Computed values

## Er4PtCd [F-43m]
r²SCAN results
mass per unit volume: 10.59 g/cm^3
E_compound − E_competing phases: -14 meV atom⁻¹
electronic DOS g(EF): 0.78 per eV per atom

## monoclinic O6 Sb1 Sr2 Y1 [#14]
r²SCAN results
mass per unit volume: 5.69 g/cm^3
E_compound − E_competing phases: -72 meV atom⁻¹
cohesion energy: 5.67 eV atom⁻¹